First-principles data

monoclinic ScAg8In2 in C2/m; r2SCAN meta-GGA; Sc 3d partial density of states at the Fermi level per eV per Sc atom: 0.97; Ag 4d partial density of states at the Fermi level per eV per Ag atom: 0.047; In 5s partial density of states at the Fermi level per eV per In atom: 0.10; In 5p partial density of states at the Fermi level per eV per In atom: 0.49
Er2Ni3B6 in Cmmm; r2SCAN meta-GGA; Er 5d partial density of states at the Fermi level per eV per Er atom: 0.42; Ni 3d partial density of states at the Fermi level per eV per Ni atom: 0.51; B 2p partial density of states at the Fermi level per eV per B atom: 0.17
tetragonal LiLa2Ni4Si3 in P-4m2; r2SCAN meta-GGA; La 5d partial density of states at the Fermi level per eV per La atom: 0.79; La 4f partial density of states at the Fermi level per eV per La atom: 0.10; Ni 3d partial density of states at the Fermi level per eV per Ni atom: 0.65; Si 3p partial density of states at the Fermi level per eV per Si atom: 0.58
Ce2MgCu2 in P4/mbm; r2SCAN meta-GGA; Ce 5d partial density of states at the Fermi level per eV per Ce atom: 1.03; Ce 4f partial density of states at the Fermi level per eV per Ce atom: 0.85; Cu 3d partial density of states at the Fermi level per eV per Cu atom: 0.054
tetragonal LaMg2Ge2 in I4/mmm; r2SCAN meta-GGA; La 5d partial density of states at the Fermi level per eV per La atom: 0.90; La 4f partial density of states at the Fermi level per eV per La atom: 0.12; Ge 4s partial density of states at the Fermi level per eV per Ge atom: 0.058; Ge 4p partial density of states at the Fermi level per eV per Ge atom: 0.36
tetragonal Pd2SbO6 in P4_2/mnm; r2SCAN meta-GGA; Pd 4d partial density of states at the Fermi level per eV per Pd atom: 0.47; Sb 5s partial density of states at the Fermi level per eV per Sb atom: 0.060; Sb 5p partial density of states at the Fermi level per eV per Sb atom: 0.025; O 2p partial density of states at the Fermi level per eV per O atom: 0.094
cubic SrCaPdAu in F-43m; r2SCAN meta-GGA; Sr 4d partial density of states at the Fermi level per eV per Sr atom: 0.82; Ca 3d partial density of states at the Fermi level per eV per Ca atom: 0.51; Pd 4d partial density of states at the Fermi level per eV per Pd atom: 0.093; Au 5d partial density of states at the Fermi level per eV per Au atom: 0.036
tetragonal Sr2Au5Zn2 in P4/mmm; r2SCAN meta-GGA; Sr 4d partial density of states at the Fermi level per eV per Sr atom: 0.38; Au 5d partial density of states at the Fermi level per eV per Au atom: 0.040; Zn 3d partial density of states at the Fermi level per eV per Zn atom: 0.007
cubic CaPt4Ge12 in Im-3; r2SCAN meta-GGA; Ca 3d partial density of states at the Fermi level per eV per Ca atom: 0.24; Pt 5d partial density of states at the Fermi level per eV per Pt atom: 0.14; Ge 4s partial density of states at the Fermi level per eV per Ge atom: 0.037; Ge 4p partial density of states at the Fermi level per eV per Ge atom: 0.53
tetragonal Ca2Au3Al4Sn in P-4m2; r2SCAN meta-GGA; Ca 3d partial density of states at the Fermi level per eV per Ca atom: 0.39; Au 5d partial density of states at the Fermi level per eV per Au atom: 0.082; Al 3p partial density of states at the Fermi level per eV per Al atom: 0.43; Sn 5s partial density of states at the Fermi level per eV per Sn atom: 0.050; Sn 5p partial density of states at the Fermi level per eV per Sn atom: 0.25
SrIr2Zn3 in Cmcm; r2SCAN meta-GGA; Sr 4d partial density of states at the Fermi level per eV per Sr atom: 0.43; Ir 5d partial density of states at the Fermi level per eV per Ir atom: 0.85; Zn 3d partial density of states at the Fermi level per eV per Zn atom: 0.024
tetragonal SrMg2Ge2 in I4/mmm; r2SCAN meta-GGA; Sr 4d partial density of states at the Fermi level per eV per Sr atom: 0.24; Ge 4s partial density of states at the Fermi level per eV per Ge atom: 0.039; Ge 4p partial density of states at the Fermi level per eV per Ge atom: 0.30
half-Heusler MnPdSb; r2SCAN meta-GGA; Mn 3d partial density of states at the Fermi level per eV per Mn atom: 0.19; Pd 4d partial density of states at the Fermi level per eV per Pd atom: 0.15; Sb 5s partial density of states at the Fermi level per eV per Sb atom: 0.036; Sb 5p partial density of states at the Fermi level per eV per Sb atom: 0.39
orthorhombic Y3Co2Sn3 in Cmcm; r2SCAN meta-GGA; Y 4d partial density of states at the Fermi level per eV per Y atom: 0.45; Co 3d partial density of states at the Fermi level per eV per Co atom: 0.82; Sn 5s partial density of states at the Fermi level per eV per Sn atom: 0.015; Sn 5p partial density of states at the Fermi level per eV per Sn atom: 0.24
tetragonal Ni2RuZnC in P4/mmm; r2SCAN meta-GGA; Ni 3d partial density of states at the Fermi level per eV per Ni atom: 0.23; Ru 4d partial density of states at the Fermi level per eV per Ru atom: 0.20; Zn 3d partial density of states at the Fermi level per eV per Zn atom: 0.002; C 2p partial density of states at the Fermi level per eV per C atom: 0.051
monoclinic Ca2Pd2In in C2/c; r2SCAN meta-GGA; Ca 3d partial density of states at the Fermi level per eV per Ca atom: 0.18; Pd 4d partial density of states at the Fermi level per eV per Pd atom: 0.10; In 5s partial density of states at the Fermi level per eV per In atom: 0.027; In 5p partial density of states at the Fermi level per eV per In atom: 0.53
hexagonal V5Si3B in P6_3/mcm; r2SCAN meta-GGA; V 3d partial density of states at the Fermi level per eV per V atom: 0.93; Si 3p partial density of states at the Fermi level per eV per Si atom: 0.058; B 2p partial density of states at the Fermi level per eV per B atom: 0.068
cubic Ni2PdTe4 in Fd-3m; r2SCAN meta-GGA; Ni 3d partial density of states at the Fermi level per eV per Ni atom: 0.58; Pd 4d partial density of states at the Fermi level per eV per Pd atom: 0.28; Te 5s partial density of states at the Fermi level per eV per Te atom: 0.040; Te 5p partial density of states at the Fermi level per eV per Te atom: 0.45
monoclinic Zr3ZnIn in P2_1/m; r2SCAN meta-GGA; Zr 4d partial density of states at the Fermi level per eV per Zr atom: 0.78; Zn 3d partial density of states at the Fermi level per eV per Zn atom: 0.012; In 5s partial density of states at the Fermi level per eV per In atom: 0.025; In 5p partial density of states at the Fermi level per eV per In atom: 0.19
tetragonal LaRu2As2 in P4/nmm; r2SCAN meta-GGA; La 5d partial density of states at the Fermi level per eV per La atom: 0.62; La 4f partial density of states at the Fermi level per eV per La atom: 0.10; Ru 4d partial density of states at the Fermi level per eV per Ru atom: 0.77; As 4s partial density of states at the Fermi level per eV per As atom: 0.048; As 4p partial density of states at the Fermi level per eV per As atom: 0.30
Y5ON4 in Immm; r2SCAN meta-GGA; Y 4d partial density of states at the Fermi level per eV per Y atom: 0.23; O 2p partial density of states at the Fermi level per eV per O atom: 0.022; N 2p partial density of states at the Fermi level per eV per N atom: 0.038
orthorhombic Hf2Cu2Ga3 in Cmcm; r2SCAN meta-GGA; Hf 5d partial density of states at the Fermi level per eV per Hf atom: 0.40; Cu 3d partial density of states at the Fermi level per eV per Cu atom: 0.084; Ga 4s partial density of states at the Fermi level per eV per Ga atom: 0.015; Ga 4p partial density of states at the Fermi level per eV per Ga atom: 0.15
orthorhombic Ti4Mn3Ir in Pmmm; r2SCAN meta-GGA; Ti 3d partial density of states at the Fermi level per eV per Ti atom: 0.35; Mn 3d partial density of states at the Fermi level per eV per Mn atom: 0.80; Ir 5d partial density of states at the Fermi level per eV per Ir atom: 0.14
orthorhombic Ti11Rh4Zn9 in Cmmm; r2SCAN meta-GGA; Ti 3d partial density of states at the Fermi level per eV per Ti atom: 0.78; Rh 4d partial density of states at the Fermi level per eV per Rh atom: 0.25; Zn 3d partial density of states at the Fermi level per eV per Zn atom: 0.013